| Compound | Symmetry | Case | Theory | Remark | Result |
|---|---|---|---|---|---|
| La₂Al₂I | #194 | r2SCAN structure | LAK | without dispersion, so weakly bound layers or chains may lie too far apart | ρλ along the a axis at constant λ 21.7 ×10⁻¹⁶ Ω m²; c-axis ρ₀λ figure of merit in the constant-mean-free-path approximation 177 ×10⁻¹⁶ Ω m²; resistivity-mean free path product ρλ in the constant-λ approximation (from the orientationally averaged conductivity) 30.6 ×10⁻¹⁶ Ω m² |
| (100) silicon with a 2×1 dimer reconstruction and every dimer atom singly F-terminated | - | etch step (*Si)2(*SiF)CF + HF(g) → (*Si)(*SiF)CHF + *SiF (HF breaking the C-Si back bond; C in place of the reacting Si atom), 1.18 nm² cell | r2SCAN+rVV10 | - | difference in outward supercell dipole between the transition state and the starting surface (TS minus surface) -0.06 e Å; Hirshfeld charge on the reacting Si atom at the transition state 0.13 e; Hirshfeld charge on the reacting C atom at the transition state -0.12 e; Hirshfeld charge on the reacting F atom at the transition state -0.13 e; Hirshfeld charge on the reacting H atom at the transition state 0.06 e; change Δp in the outward component of the cell's electric dipole moment from the starting surface to the final state with products adsorbed 0.02 e Å |